{"formula": "perovskite-type CaTiO3 containing 4 K on Ca sites and 4 Nb on Ti sites per 8 formula units", "case": "one quasirandom arrangement, vanishing stress tensor, sp. gr. P1", "xc": "DFT (PBEsol)", "remark": "not checked against measurements", "highest zone-center optical phonon (40-atom cell, no LO-TO splitting) [cm-1]": 878}